According to DFT (LDA), VTiO4 (I-4m2) has a total magnetic moment per atom of 0.16 μ_B/atom.
According to DFT-PBE, zinc gallate (ZnGa2O4) (Fd-3m) (lattice parameters set to ZnAl2O4 values) has a computed direct band gap of 3.407 eV.